Compound & Space group & Case & Method & Remark & Result \\
\hline
diffusive transport of zinc along the Σ3[11̄0](112) symmetric tilt GB in rhodium (fcc) & - & - & RPBE & the same calculation in r2SCAN missed its lab check; may depend on the cell's width & activation energy in the easiest direction minus the bulk's -1.04 eV; activation energy in the easiest direction minus the bulk's, plus the segregation energy -1.14 eV \\
(101) surface of α-cristobalite SiO₂ with 4.9 Q³ silanols/nm² & - & gain peak (mostly the O-H stretch of weakly hydrogen-bonded OH bonded to Si; the lower in wavenumber of 2 such) in the infrared difference spectrum (after less before, reacting groups only, field normal to the surface, 20 cm-1 line width) of the step Hf-O-H* + AlMe3 → Hf-O-AlMe2* + CH4 (earlier: HfCl4 binds at O-H and loses Cl as HCl, then H2O replaces the grafted group's Cl with OH, releasing HCl (three times)), 1.6 nm² per periodic cell & r2SCAN+rVV10 & such values missed their lab check in r2SCAN+rVV10; the product may have lower forms & harmonic wavenumber 3701 cm-1 \\
bare Ta(110) & - & surface Ta atom (bonded to H and 10 Ta; level with the adsorbate-free surface's top heavy atom) beside reacted SiH2I2 (split into SiH (on Ta), H (on Ta) and 2 × I (on Ta)), coverage 0.81 per nm² & PBEsol ΔSCF on r2SCAN+rVV10 geometries & its lab check passed, but had no case like this; other products may be lower & core-level Ta 4f7/2 binding energy (from the Fermi level, calibrated to one measured line) 21.86 eV; core-level Ta 4f7/2 binding-energy shift (relative to the substrate's own line) 0.29 eV \\
bare C54-phase TiSi₂(001) & - & C atom (bonded to 3 H, and to Si of the surface) of intact adsorbed CH3, at a coverage of 0.64/nm² & r2SCAN ΔSCF on r2SCAN+rVV10 geometries & its lab check passed, but had no case like this; the thin slab distorts; the surface is metastable, as it has a lower form & core-level C 1s binding energy (from the Fermi level, calibrated to one measured line) 284.32 eV \\
monoclinic Ga₂O₃ & - & Zr–vacancy complex (Zr_Ga–v_Ga), occupying the Ga(4 O, mean 1.84 Å) and Ga(6 O, mean 2.00 Å) sites, net magnetization 1 μB in charge state -1 and 0 μB in charge state -2, metastable configuration in charge states -1 and -2 & HSE06 + one-dimensional multiphonon theory & one charge is never the lowest (negative U); the host also self-traps holes; from an extrapolated curve; other routes probably dominate; such values missed their lab check badly, and real capture can be far faster & direct multiphonon capture cross-section at 300 K (hole capture at charge -2) 1.6e-15 cm²; direct multiphonon capture cross-section at 150 K (hole capture at charge -2) 1.4e-15 cm²; direct multiphonon capture cross-section at 450 K (hole capture at charge -2) 2.3e-15 cm²; direct multiphonon capture coefficient at 300 K (hole capture at charge -2) 9.5e-09 cm³/s; activation energy of the capture cross-section near 300 K (hole capture at charge -2) 0.02 eV \\
alpha-Al₂O₃ & - & C–C complex (C_Al–C_Al), charge -2, Ci symmetry, local vibrational mode: the highest of 5, shared by the defect's C and C & RPBE at r2SCAN's lattice & its lab check passed, but had no case like this & harmonic wavenumber 1898 cm-1 \\
amorphous ternary oxide containing indium and gallium in a mole ratio of 1 to 5 & - & Ga atom (bonded to 4 O at 1.81 to 1.84 Å), non-defective cell, melt-quench realization 5 & HSE06 on r2SCAN geometries & such values missed their lab check; a learned potential made the glass & quadrupole coupling C_Q of ⁷¹Ga 10.9 MHz \\
a-Si₃N₄ whose surface holds 4.3 F and 4.3 NH per nm² & - & surface N atom (bonded to H, N and Si; 2.6 Å below the adsorbate-free surface's top heavy atom) beside adsorbed atomic O, at a coverage of 0.86/nm² & r2SCAN ΔSCF on r2SCAN+rVV10 geometries & its lab check passed, but had no case like this; one small patch, and a learned potential made the glass; the surface is metastable, as it has a lower form; a bond of the surface opens & core-level N 1s binding energy (from the vacuum level of the adsorbate-free surface, calibrated to one measured line) 404.29 eV; core-level N 1s binding-energy shift (relative to the substrate's own line) 1.47 eV; initial-state part of the N 1s shift (relative to the substrate's own line) 1.08 eV; final-state (screening) part of the N 1s shift (relative to the substrate's own line) 0.39 eV \\
wurtzite GaN with Sr on 4.17% of the cation sites and Ge on 4.17% of the cation sites & - & stress-free, one quasi-random Ga44Sr2Ge2N48 cell, single domain & DFT (r2SCAN) & not checked against measurements & elastic constant C11 330 GPa; elastic constant C12 126 GPa; elastic constant C13 98 GPa; elastic constant C33 362 GPa; elastic constant C44 89 GPa \\
Si₀.₅Ge₀.₅(100)-(2×1) with one H on each dimer atom, then H replaced by Cl at 6.5 per nm² & - & recoil ejection of GeCl from the surface, COM kick to GeCl along the outward normal, 3 Ge-Si bonds to slab, group's Ge at depth 2.09 Å from topmost atom, A_cell = 1.22 nm², T = 0 K & r2SCAN+rVV10 on r2SCAN geometries & not checked against measurements & frozen-atom removal energy (to take neutral GeCl far away with every atom frozen) 5.71 eV \\
zinc blende ZnS & - & Ti at the Zn position & DD-RSH-CAM & this method missed its lab check on levels & zero phonon line (hole capture at charge 0) 2.23 eV; relaxation energy (hole capture at charge 0) 0.40 eV; mean phonon energy (hole capture at charge 0) 39 meV; lower bound on the Huang Rhys factor (hole capture at charge 0) 10.3; classical barrier to nonradiative capture (hole capture at charge 0) 2.08 eV; emission peak if radiative (hole capture at charge 0) 1.83 eV \\
AlP (F-43m) with Mg replacing 1.56% of the Al atoms (3.8×10²⁰ cm⁻³) & - & periodic dopants in the neutral charge state, lattice vectors of the r2SCAN-relaxed undoped host, spin-orbit effects omitted & DFT (r2SCAN) & the same calculation in HSE06 missed its lab check & theoretical change in the band gap on doping (between the host-like band edges) -0.042 eV \\
Mo(110) (clean surface) & - & ordered monolayer of the carboxylic acid C12H25NO2 (R-COOH → RCOO* + ½ H2, R = 11-aminoundecyl), 2-molecule cell, 4.09 molecules/nm² & rev-vdW-DF2 & this kind of calculation missed its lab check; such tilts were far too large; a carboxylate has bent over, and binds through its carbon too & mean tilt of the tails from the surface normal 47 degrees \\
monoclinic InGaZnO₄ & P2/m & Hf–Li complex (Hf_In–Li_Zn), Ga and Zn ordered in rows, charge +1, spin 1/2, on the In site with 6 O at a mean 2.19 Å, about C1 symmetry, nucleus: Ga with 5 O at 1.86 to 2.11 Å, 1.97 Å from the atom with the most spin, the lower in isotropic coupling's size of 2 such & hybrid DFT (HSE06) & the isotropic part lacks core polarization & principal ⁶⁹Ga hyperfine value (smallest in size) -63.2 MHz; principal ⁶⁹Ga hyperfine value (middle in size) -64.9 MHz; principal ⁶⁹Ga hyperfine value (largest in size) -67.1 MHz \\
CH₂CHCCH adsorbed on the Al-terminated NiAl(100) surface & - & - & r2SCAN+rVV10//rev-vdW-DF2 & the same calculation in rev-vdW-DF2 missed its lab check & adsorption energy (negative if bound) -4.08 eV; formation energy (against CH4(g) and H2(g)) 3.55 eV \\
Ni(iPr-amd)2 adsorbed on Ni/Si-terminated NiSi(010) (axes b < a < c) & - & iPr-amd: N,N'-diisopropylacetamidinate & rev-vdW-DF2 & the surface itself rearranges & shortest bond from adsorbate Ni to surface Si 2.22 Å; shortest bond from adsorbate N to surface Si 1.78 Å; longest C-C bond length within the adsorbate 1.54 Å; Ni-N bond length within the adsorbate 1.91 Å; longest C-N bond length within the adsorbate 1.51 Å \\
Ge vacancy near the heterointerface of Si₀.₅Ge₀.₅ coherently grown on Si(001) & - & interface 1, 7.7 Å into the Si₀.₅Ge₀.₅, site coordinated by 3 Ge and 1 Si, Fermi level at the valence-band maximum of Si₀.₅Ge₀.₅, relative to Ge & HISS & one site in one model; not checked against measurements & formation energy (charge +1) 3.88 eV \\
interstitial hydrogen in amorphous indium tungsten zinc oxide (In:W:Zn = 3:1:2) & - & - & HISS & a learned potential made the glass; not checked against measurements & standard deviation over sites of the energy as a hydroxyl beside two trapped electrons less that as a hydride (charge -1) 0.44 eV \\
the second transition state in the aqueous cleavage of the Si-Si bond of SiH(OSiH3)(SiH3)-SiH3 (a cluster model of silicon's native oxide) by water (helped by H3PO4) & - & 3 further explicit waters, etchant at 1 mol/L, associative path; at this point: Si-Si breaks & ωB97M-V/SMD//B3LYP-D4 & - & Si-Si Wiberg bond order (bond to the leaving group) 0.21; intrinsic atomic orbital charge on the central Si 1.12 e; intrinsic atomic orbital charge on the leaving Si -0.25 e \\
the reaction H2O2* → OOH* + H* on Ir(111) precovered with 1.9 hfac per nm² & - & 1.61 nm² cell, hfac: hexafluoroacetylacetonate & RPBE//rev-vdW-DF2 & an adsorbed state may be short-lived; the barrier may be far too high, as the path may not begin at the reactant's lowest pose; only an estimate, as no saddle converged; a reactant or product has no intact minimum; further bonds break past the saddle; the reactant is unbound in this method, so this means little & activation barrier from the adsorbed reactant 0.54 eV \\
4H-SiC & P6₃mc & vacancy–H complex (v_Si–Hᵢ), at the k site of Si, total magnetic moment 1 μ_B for q = -2 and 0 μ_B for q = -3 & HSE06 + one-dimensional multiphonon theory & the carrier changes its orbital on the way; such values missed their lab check badly, and real capture can be far faster & direct multiphonon capture cross-section at 300 K (electron capture at charge -2) 1.5e-19 cm²; direct multiphonon capture cross-section at 150 K (electron capture at charge -2) 1.3e-20 cm²; direct multiphonon capture cross-section at 450 K (electron capture at charge -2) 4.4e-19 cm²; direct multiphonon capture coefficient at 300 K (electron capture at charge -2) 2.9e-12 cm³/s; activation energy of the capture cross-section near 300 K (electron capture at charge -2) 0.08 eV \\
tetragonal ordered Mg₀.₅Zn₀.₅Se & P4̄m2 & interstitial Cl atom, alloy with an ordered atomic arrangement & r2SCAN+rVV10 with HSE06 band edges + a polaron self-interaction correction & a lower state may be missing; a charge may not be stable; the host's gap may be too narrow; the guest may have taken a host atom's site & transition level above valence band (+1/0) 1.49 eV; transition level below conduction band (+1/0) 1.45 eV \\
monoclinic HfO2 & P21/c & W on Hf's site next to a vacancy of O, on the O site with 3 Hf neighbours at a mean 2.08 Å, net spin 2 μB at charge +2 and 1 μB at charge +1, in a metastable form at charge +2 and +1 & hybrid DFT (HSE06) & the host also self-traps holes; such values missed their lab check & emission width at 0 K (hole capture at charge +1) 0.47 eV \\
zinc-blende InP & F-43m & B on P's site, neutral, 2 unpaired electrons & HSE06 (partly with r2SCAN force constants) + T-matrix & not checked against measurements; leaves out scattering by the defect's spin or reorientation; rough, as its electronic state depends on the k-points & lowest resonant phonon-scattering frequency (sharp or broad, from the scattering phase shifts) 0.73 THz \\
wurtzite AlN & - & Sc–N complex (Sc_Al–Nᵢ), charge 0, spin 1/2, about Cs symmetry, nucleus: Al with 4 N at 1.87 to 1.90 Å, 4.49 Å from the atom with the most spin, mean of 2 alike & r2SCAN on HSE06 geometries & the isotropic part lacks core polarization & isotropic ²⁷Al hyperfine coupling a 14.2 MHz; axial ²⁷Al hyperfine coupling b (A∥ = a + 2b) 1.43 MHz \\
cubic Ni₃Si & Pm3̄m & Co impurity, element-rich limits at μi = μi(pure element) or where a vacancy formation energy reaches zero, other compounds neglected & optB86b-vdW on r2SCAN geometries & the same calculation in r2SCAN missed its lab check; this route is in doubt & equilibrium activation energy of diffusion by Ni vacancies, from its most stable site (Ni-rich) 2.66 eV; equilibrium activation energy of diffusion by Ni vacancies, from its most stable site (Si-rich) 2.06 eV \\
O-precovered Ru(0001) (9.8 O per nm²) with adsorbed CH₂CH₂OH & - & slab cell with a surface area of 1.02 nm² & RPBE//rev-vdW-DF2 & the same calculation in rev-vdW-DF2 missed its lab check on clean surfaces & formation energy (against CH4(g), H2O(g) and H2(g)) 2.80 eV; change in adsorption energy from the clean surface (positive if weaker) 0.30 eV \\
C & Fd-3m & In on C's site, charge +1, spin 1, about C3v symmetry, nucleus: C with 4 C at 1.51 to 1.55 Å, 2.27 Å from the atom with the most spin, mean of 3 alike & PBEsol on HSE06 geometries & - & isotropic ¹³C hyperfine coupling a 7.51 MHz; axial ¹³C hyperfine coupling b (A∥ = a + 2b) 2.10 MHz; net spin on the atom (in its Voronoi cell) 0.030 electrons \\
monoclinic (P21/c) Hf0.5Zr0.5O2 with N on 3.12% of the anion sites and compensating vacancies on 1.56% of the O sites & - & clamped to the polar phase's (001) plane at 0% biaxial strain, in its own lowest orientation, one quasi-random Hf16Zr16O61N2 cell & DFT-PBEsol & not checked against measurements & energy relative to the polar Pca21 film -57.1 meV per formula unit \\
pristine (101) facet of anatase TiO₂ & - & C atom (bonded to 3 H and C; one of 3 alike) of intact adsorbed AlEt3, at a coverage of 0.86/nm² & r2SCAN+rVV10 & at best metastable, as a reacted form is lower & shortest bond length C-H 1.09 Å; longest bond length C-H 1.10 Å; bond length C-C 1.54 Å; height above the adsorbate-free surface's top heavy atom 2.1 Å \\
amorphous phase of GeO₂ & - & one He atom, at one cell's bottleneck, in a ring of 8 Ge and 8 O atoms, centred 2.24 Å from the nearest atom of the undisturbed glass, closest contact He to O 2.38 Å, at the transition state & r2SCAN+rVV10 & a learned potential made the glass & harmonic wavenumber of the guest with the glass held still (highest mode) 370 cm-1; harmonic wavenumber of the guest with the glass held still (2nd highest mode) 270 cm-1 \\
amorphous ternary oxide containing indium and zinc in a mole ratio of 1 to 1 & - & O atom (bonded to 1 In and 3 Zn; 2.57 Å from the defect) at interstitial H (charge -1; as H on metal; nearest metals In at 1.8 Å, In at 1.9 Å, Zn at 2.9 Å, Zn at 3.0 Å and Zn at 3.2 Å) & LAK on r2SCAN geometries & such values missed their lab check; a learned potential made the glass; usually not the lowest form at this charge & quadrupole coupling C_Q of ¹⁷O 2.70 MHz \\